Calculated properties

Calculations on the H_i–Ge_Ga complex in wurtzite gallium nitride (overall spin moment 1 μB when the defect charge is +1, 0 μB when it is 0, metastable arrangement when it is 0) with r2SCAN + one-dimensional multiphonon theory with HSE06 coupling (remark: one charge is never the lowest (negative U); the pair isn't bound at some charges; other routes probably dominate; such values missed their lab check badly, and real capture can be far faster) yield a hole-capture cross section of the 0 charge state at 300 K, direct multiphonon process of 5.1e-22 cm². Calculations on H_i in 2H-aluminum nitride (net spin moment: 1 μB for charge 0, 0 μB for charge -1) with HISS + one-dimensional multiphonon theory with HSE06 coupling (remark: one charge is never the lowest (negative U); such values missed their lab check badly, and real capture can be far faster) yield an electron capture cross section by direct multiphonon emission at 300 K for the defect in charge state 0 of 1e-20 cm². With r2SCAN + one-dimensional multiphonon theory with HSE06 coupling, we obtain for interstitial Ge in diamond cubic Si (Fd-3m) (net spin 1 μB at charge +1 and 0 μB at charge 0, in a metastable form at charge +1) (remark: one charge is never the lowest (negative U); one vibration describes it poorly; such values missed their lab check badly, and real capture can be far faster) a hole-capture cross section of the 0 charge state at 300 K, direct multiphonon process of 1e-14 cm². With HISS + one-dimensional multiphonon theory with HSE06 coupling, we obtain for the H_i–C_O complex in baddeleyite-type hafnium oxide (O site with Hf coordination number 3 and average bond distance 2.08 Å, supercell moment 0 μB for charge +3, 1 μB for charge +2, metastable atomic arrangement for charge +2) (remark: it has rearranged away from the named sites; one charge is never the lowest (negative U); from an extrapolated curve; near or past the s-wave limit, so it only shows fast capture; such values missed their lab check badly, and real capture can be far faster) an electron capture cross section by direct multiphonon emission at 300 K for the defect in charge state +3 of 2.9e-13 cm². With DD-r2SCAN + one-dimensional multiphonon theory with HSE06 coupling, we obtain for Cr on Al's site in alpha-Al2O3 (R-3c) (net spin 4 μB at charge -1 and 5 μB at charge -2) (remark: other routes probably dominate; such values missed their lab check badly, and real capture can be far faster) an electron capture cross section by direct multiphonon emission at 300 K for the defect in charge state -1 of 5.4e-20 cm². Calculations on Pd_Si in quartz (silica) (#154) (overall spin moment 2 μB when the defect charge is 0, 1 μB when it is -1, metastable arrangement when it is 0) with r2SCAN + one-dimensional multiphonon theory with HSE06 coupling (remark: a lower state was found; other routes probably dominate; depends on where the coupling is taken; such values missed their lab check badly, and real capture can be far faster) yield a hole-capture cross section of the -1 charge state at 300 K, direct multiphonon process of 1.9e-16 cm². With HISS + one-dimensional multiphonon theory with HSE06 coupling, we obtain for Pt_Si in 4H-silicon carbide (hexagonal Si site, spin moment 2 μB in charge state 0 and 3 μB in charge state -1) (remark: the spin is unsure; other routes probably dominate; such values missed their lab check badly, and real capture can be far faster) an electron capture cross section by direct multiphonon emission at 300 K for the defect in charge state 0 of 1.1e-22 cm². Calculations on Ge_Si in beta-silicon nitride (net spin moment: 0 μB for charge 0, 1 μB for charge -1) with DD-r2SCAN + one-dimensional multiphonon theory with HSE06 coupling (remark: one charge is never the lowest (negative U); the carrier changes its orbital on the way; from an extrapolated curve; such values missed their lab check badly, and real capture can be far faster) yield an electron capture cross section by direct multiphonon emission at 300 K for the defect in charge state 0 of 1.8e-15 cm². With DD-r2SCAN + one-dimensional multiphonon theory with HSE06 coupling, we obtain for Re on Ga's site in InGaZnO4 (P2/m) (with its cations ordered, net spin 1 μB at charge +3 and 2 μB at charge +2) (remark: from an extrapolated curve; other routes probably dominate; the repulsion is overstated; such values missed their lab check badly, and real capture can be far faster) a hole-capture cross section of the +2 charge state at 300 K, direct multiphonon process of 3.5e-23 cm². Calculations on Pt_Ge in germanium-I (net spin moment: 1 μB for charge -1, 0 μB for charge -2) with DD-r2SCAN + one-dimensional multiphonon theory with HSE06 coupling (remark: the spin is unsure; the carrier changes its orbital on the way; such values missed their lab check badly, and real capture can be far faster) yield an electron capture cross section by direct multiphonon emission at 300 K for the defect in charge state -1 of 3.8e-17 cm². With HSE06 + one-dimensional multiphonon theory, we obtain for interstitial H in HfSiO4 (I41/amd) (net spin 1 μB at charge 0 and 0 μB at charge -1) (remark: one charge is never the lowest (negative U); one vibration describes it poorly; other routes probably dominate; such values missed their lab check badly, and real capture can be far faster) a hole-capture cross section of the -1 charge state at 300 K, direct multiphonon process of 2.3e-17 cm², a hole-capture cross section of the -1 charge state at 150 K, direct multiphonon process of 1.9e-17 cm², a hole-capture cross section of the -1 charge state at 450 K, direct multiphonon process of 4.9e-17 cm², a nonradiative hole capture coefficient at 300 K, direct multiphonon emission, for a centre initially in charge state -1 of 1.4e-10 cm³/s and a thermal activation energy of σp near 300 K, hole capture by the defect in charge state -1 of 0.03 eV. Calculations on Cr on Si's site in zinc-blende SiGe (F-43m) (an ordered alloy, net spin 2 μB at charge 0 and 3 μB at charge -1) with DD-r2SCAN + one-dimensional multiphonon theory with HSE06 coupling (remark: may be a broken-symmetry spin state; from an extrapolated curve; other routes probably dominate; such values missed their lab check badly, and real capture can be far faster) yield an electron capture cross section by direct multiphonon emission at 300 K for the defect in charge state 0 of 1.1e-18 cm² and a hole-capture cross section of the -1 charge state at 300 K, direct multiphonon process of 3.4e-23 cm². Calculations on Vac_Ga in ZB gallium arsenide (net spin moment: 3 μB for charge 0, 2 μB for charge -1) with HSE06 + one-dimensional multiphonon theory (remark: the spin is unsure; from an extrapolated curve; other routes probably dominate; such values missed their lab check badly, and real capture can be far faster) yield an electron capture cross section by direct multiphonon emission at 300 K for the defect in charge state 0 of 2.5e-24 cm², an electron capture cross section by direct multiphonon emission at 450 K for the defect in charge state 0 of 4.8e-22 cm² and a nonradiative electron capture coefficient at 300 K, direct multiphonon emission, for a center initially in charge state 0 of 1.2e-16 cm³/s. With DD-r2SCAN + one-dimensional multiphonon theory with HSE06 coupling, we obtain for N_i in wurtzite zinc oxide (#186) (net spin moment: 0 μB for charge +3, 1 μB for charge +2) (remark: the same atoms are lower as another defect; one charge is never the lowest (negative U); from an extrapolated curve; other routes probably dominate; such values missed their lab check badly, and real capture can be far faster) an electron capture cross section by direct multiphonon emission at 300 K for the defect in charge state +3 of 9.1e-18 cm². Calculations on interstitial H in hexagonal La2O3 (P-3m1) (net spin 1 μB at charge 0 and 0 μB at charge -1, in a metastable form at charge 0) with r2SCAN + one-dimensional multiphonon theory with HSE06 coupling (remark: one charge is never the lowest (negative U); the host also self-traps holes; from an extrapolated curve; other routes probably dominate; near or past the s-wave limit, so it only shows fast capture; such values missed their lab check badly, and real capture can be far faster) yield a hole-capture cross section of the -1 charge state at 300 K, direct multiphonon process of 3.1e-14 cm². With r2SCAN + one-dimensional multiphonon theory with HSE06 coupling, we obtain for a vacancy of O in cubic Y2O3 (Ia-3) (net spin 0 μB at charge +2 and 1 μB at charge +1) (remark: from an extrapolated curve; other routes probably dominate; such values missed their lab check badly, and real capture can be far faster) an electron capture cross section by direct multiphonon emission at 300 K for the defect in charge state +2 of 6.1e-18 cm². Calculations on Mn on Ga's site in β-Ga2O3 (C2/m) (on the Ga site with 6 O neighbours at a mean 2.00 Å, net spin 4 μB at charge 0 and 5 μB at charge -1) with HSE06 + one-dimensional multiphonon theory (remark: the host also self-traps holes; from an extrapolated curve; other routes probably dominate; such values missed their lab check badly, and real capture can be far faster) yield a hole-capture cross section of the -1 charge state at 300 K, direct multiphonon process of 1.7e-21 cm², a hole-capture cross section of the -1 charge state at 150 K, direct multiphonon process of 1.7e-22 cm², a hole-capture cross section of the -1 charge state at 450 K, direct multiphonon process of 2.4e-20 cm², a nonradiative hole capture coefficient at 300 K, direct multiphonon emission, for a centre initially in charge state -1 of 1e-14 cm³/s and a thermal activation energy of σp near 300 K, hole capture by the defect in charge state -1 of 0.15 eV.